{"formula": "amorphous HfO2 with 6.7 OH/nm²", "case": "(cyclopentadienyl)tris(dimethylamido)hafnium adsorbed on a full inhibitor layer of octylphosphonic acid (bound by OctPO3H2 + OH* → PC8H17O3* + H* + H2O; 5.0 per nm²), less one molecule per cell,, 1.19 nm² cell, gas at 10 Pa", "xc": "transition-state theory on optB88-vdW//r²SCAN+rVV10", "remark": "not checked against measurements; one patch of a glass that a learned potential made; the reference layer relaxed to a lower form; with estimated vibrations", "log10 θ_eq of the intact molecule at 250 °C, neglecting reactions": -5.5}